When monoclinic AlNbAs₂Br₂ (P2/m, no. 10) is calculated with r2SCAN+D3(BJ), the formation energy per atom is -0.4 eV/atom. When trigonal WVS₃Se (P3m1, no. 156) is calculated with PBE+D3(BJ), the formation energy per atom is -0.9 eV/atom. When rhombohedral Zn₂SSe (R3̄m, no. 166) is calculated with DFT-PBE, the formation energy per atom is -0.4 eV/atom. We ran DFT-PBE on trigonal Ag₃Bi₂SbSe₆ (P3̄m1, no. 164) and found that its formation energy per atom is -0.2 eV/atom. We ran PET-OMat-S (machine-learned potential) on orthorhombic Ti₂SiGe (Pmmm, no. 47) and found that its formation energy per atom is -0.5 eV/atom. We ran PET-OMAD-S (machine-learned potential) on tetragonal InGa₃Tl₂P₆ (P4̄m2, no. 115) and found that its formation energy per atom is -0.1 eV/atom. When Fe13Mn3 (P4/mmm) is calculated with AM05 (remark: doubtful: it includes the strain energy of another functional's geometry), the formation energy per atom is 0.1 eV/atom. When monoclinic Sn₂SSeTe₂ (Cm, no. 8) is calculated with rVV10, the formation energy per atom is -0.1 eV/atom. We ran DFT-r2SCAN on hexagonal Hf₇Nb₂ (P6̄m2, no. 187) (remark: doubtful: it includes the strain energy of another functional's geometry) and found that its formation energy per atom is 0.1 eV/atom. We ran PBE+D3(BJ) on triclinic ZrPtS₄ (P1̄, no. 2) and found that its formation energy per atom is -1.0 eV/atom. We ran DFT-PBEsol on tetragonal Mn₆ZnGaC₂ (P4/mmm, no. 123) and found that its formation energy per atom is -0.1 eV/atom. We ran r2SCAN+rVV10 on monoclinic SnSi₃O₈ (C2, no. 5) (remark: doubtful: it includes the strain energy of another functional's geometry) and found that its formation energy per atom is -2.7 eV/atom. When trigonal CrTiNbN₃ (P3̄m1, no. 164) (P3̄m1 atomic arrangement with 33% mixed pairs) is calculated with DFT-PBEsol, the formation energy per atom is -1.2 eV/atom. When monoclinic AgIn₂ (C2/m, no. 12) is calculated with DFT-PBE (remark: doubtful: it includes the strain energy of another functional's geometry), the formation energy per atom is 0.0 eV/atom. When trigonal In₃As₂Sb (P3m1, no. 156) is calculated with rSCAN, the formation energy per atom is -0.3 eV/atom. When Ti4CoNi3Si4 (Pm) is calculated with r2SCAN+rVV10 (remark: doubtful: it includes the strain energy of another functional's geometry), the formation energy per atom is -0.9 eV/atom.